| Crystal | Space group | Functional | Bulk modulus [GPa] |
|---|---|---|---|
| MoWNbSe6 | P3m1 | r2SCAN+rVV10 | 50 |